Computed values

Q: What does r2SCAN on HSE06 geometries give for Al on Hf's site next to Ta on Hf's site in HfZrO4 (Pc) (polar orthorhombic phase, Hf and Zr in alternate (001) planes, charge +1, spin 1/2, about C1 symmetry, nucleus: Ta with 7 O at 1.92 to 2.28 Å, part of the defect, 4.18 Å from the atom with the most spin) (remark: transition-metal guests' couplings missed their lab check; the isotropic part lacks core polarization; in a test radical the isotropic part was over 25% off the all-electron value)?
A: The ¹⁸¹Ta anisotropic hyperfine parameter b (A∥ = a + 2b) is 0.41 MHz.

Task: estimate the r2SCAN ΔSCF result for a substitutional aluminum impurity at the silicon site complexed with a substitutional fluorine impurity at the oxygen site in HfO$_4$Si (I4$_1$/amd) (charge 0, atom: Hf with 7 O at 2.05 to 2.28 Å and 1 F at 2.18 Å, 2.2 Å from the defect) (remark: such values missed their lab check, which had only other elements; the frozen core may make Hf's shifts 10 to 20% too large).
Answer: Hf 4f binding energy shift with respect to the pristine bulk 0.28 eV, initial-state contribution to the Hf 4f core-level shift relative to the perfect crystal 0.26 eV and final-state contribution to the Hf 4f core-level shift relative to the perfect crystal 0.02 eV

Q: What does BEEF-vdW on rev-vdW-DF2 geometries give for an ordered monolayer of the carboxylic acid C13H26O2 (R-COOH → RCOO* + ½ H2, R = dodecyl) on pristine (111) facet of Ir (grafting density 5.24 molecules/nm², 1 per simulation cell) (remark: this kind of calculation missed its lab check; such changes were mostly too negative)?
A: The ΔWF upon coating is -2.18 eV.

Q: What does B2GP-PLYP-D3(BJ)//ωB97X-D3(BJ) give for gaseous Pd(OH)(Me-amd) (name: (N,N'-dimethylacetamidinato)(hydroxo)palladium) (remark: not checked against measurements)?
A: The adiabatic ionization energy is 7.74 eV, the EA_v is 0.60 eV, the AEA is 1.28 eV and the vertical electron detachment energy of the anion is 2.77 eV.

Task: estimate the optB86b-vdW on r2SCAN geometries result for dissolved Cd in ZrC (Fm-3m) (rich limits set by the pure elements or spontaneous vacancies, ignoring other compounds) (remark: the same calculation in r2SCAN missed its lab check; this route is in doubt).
Answer: activation energy for Zr-vacancy-mediated diffusion at equilibrium under Zr-rich conditions, referenced to the most stable site 11.78 eV and equilibrium activation energy Q for diffusion via Zr vacancies in the C-rich limit, measured from its lowest-energy site 8.27 eV

Q: What does RPBE//rev-vdW-DF2 give for SiH$_2$I on NbSi$_2$(10$\bar{1}$2) with Si termination and an F precoverage of 16.3 per nm² (lateral cell area: 1.53 nm²) (remark: the same calculation in rev-vdW-DF2 missed its lab check on clean surfaces; the surface itself rearranges; the layer rearranges into a higher form than its reference, and a lower one may exist; an adsorbed state may be short-lived; the layer has a lower arrangement that the search missed; may include a further rebuilding of the surface)?
A: The E$_{form}$ (ref. SiH$_4$(g), HI(g), H$_2$(g)) is 0.64 eV.

Q: What does HSE06 hybrid DFT give for interstitial H near the interface of Al2O3 on Si(001) (7.9 Å into the Si from interface 2, the lower (001) face of Si against Al2O3, bonded to 2 Si at charge +1, bonded to 1 Si at charge -1) (remark: one site in one model)?
A: The nearest-neighbor distance of the H atom, to Si, charge state -1 is 1.720 angstrom and the IAO charge of the H atom, charge state -1 is -0.24 e.

Task: estimate the r2SCAN+rVV10 result for a surface Co atom (bonded to 9 Co, and to 2 C and Co of the adsorbate; 0.3 Å above the adsorbate-free surface's top heavy atom) beside the adsorbed product of the step CCTBA → CO* + C11H10Co2O5* (CCTBA dissociates at its Co-C bond) on pristine cobalt (0001) substrate (θ = 1.19 nm⁻²) (remark: the product may have lower forms).
Answer: shortest Co–Co bond length 2.45 angstrom, upper end of the Co–Co bond-length range 2.60 angstrom, shortest surface–adsorbate Co–C distance 2.18 angstrom, maximum Co–C bond distance to the adsorbate 2.31 angstrom and distance from Co to the bonded Co atom of the adsorbate 2.60 angstrom